DFT results

formula; system; functional; remark; result
Co diffusion along the Σ11 (332)[1-10] symmetric tilt grain boundary in fcc Cu; -; DFT-r2SCAN; this method missed its lab check; "excess energy of Co on a substitutional site over the most favorable Co configuration there 0.00 eV; energy of the Co_Cu–V_Cu pair relative to the most stable Co state there 0.57 eV; ΔE of the Co interstitial or interstitialcy vs. the most stable Co configuration there 0.75 eV"
bare (11-20) face of 4H-SiC; etch step SOCl2(g) → 2 Cl (each on 1 Si) + SO (on 1 C and 1 Si) (SOCl2 breaking its S-Cl bond), 1.07 nm² cell; HSE06-D3(BJ)//r²SCAN+rVV10; not checked against measurements; energy change from the separated reactants to the product -3.79 eV
gas-phase dissociation MoO2H(iPr-amd) → Mo(O)H(iPr-amd) + O; iPr-amd: N,N'-diisopropylacetamidinato; PBE0-D3(BJ)//ωB97X-D3(BJ); "not checked against measurements; a ground state's spin is unsure"; BDE at 0 K 6.14 eV
TiN(111), with a full layer of NH in the places of the next N; reaction N-H* + SiH2(NEt2)2 → N-SiH2(NEt2)* + HNEt2 (first ligand exchange), 0.93 nm² cell; r²SCAN+rVV10; crowded by its periodic images; "zero-point energy correction to the activation energy from the adsorbed state -0.05 eV; change in the transition-state energy on including ZPE, versus separated reactants -0.04 eV"
amorphous InGaO_x (In/Ga = 1/1); Ga atom (bonded to 5 O at 1.85 to 2.28 Å), defect-free, quenched sample 6; DFT-r2SCAN; "such values missed their lab check; a learned potential made the glass"; "⁷¹Ga quadrupole coupling C_Q (eQV_zz/h) 12.2 MHz; ηQ 0.85"
Si-H bond cleavage in SiH(SiH3)2-H (Si cluster model) by aqueous HF; 2 further explicit waters, etchant at 1 mol/L, associative path; ωB97M-V/SMD//B3LYP-D4; "this method missed its lab check; in ωB97M-V/SMD it lies below a neighboring minimum, so is no barrier from that side"; free energy of the Si–H cleavage/H-transfer transition state TS2 at 25 °C relative to the reactants at infinite separation 108.4 kJ mol⁻¹
a free-standing (001) film of 6 cation layers cut from polar orthorhombic (Pca21) HfO2; polar axis c, 1×2 cell, with 2 × (OH⁻ added on the positive face and H⁺ added on the negative face), doped with 1 Ca for Hf and 1 O vacancy per 52 Å² cell, dopants in the outermost cation layer at the polarization's negative face; r²SCAN on r²SCAN+rVV10 geometries; not checked against measurements; solution energy per Ca from rock-salt (B1) CaO, precipitating monoclinic HfO2 -1.048 eV per Ca
clean amorphous Al2O3 surface; "C atom (in CH3; bonded to 3 H, and to Al of the surface) of reacted GaMe3 (split into C2H6Ga (on O) and CH3 (on Al)), coverage 0.90 per nm²"; r²SCAN ΔSCF on r²SCAN+rVV10 geometries; "not checked against measurements; one small patch, and a learned potential made the glass; other products may be lower"; "C 1s core-level shift relative to C bonded to 3 H and Ga in gas-phase GaMe3 -0.78 eV; initial-state contribution to the C 1s core-level shift relative to C bonded to 3 H and Ga in gaseous GaMe3 -0.14 eV; ΔEFS(C 1s) vs. C(3 H, Ga) in GaMe3(g) -0.64 eV"